DFT results

AsIn3NP (Imm2, orthorhombic); PET-MAD-S 1.6 (machine-learned potential); elastic Debye temperature θD 286.4 K
Cd5OTe4 (I-4m2); PBEsol; elastic Debye temperature θD 148.9 K
AlB (R-3m); PBEsol; elastic Debye temperature θD 847.3 K
CdZn5S4Se2 (P3m1); PBEsol; elastic Debye temperature θD 294.3 K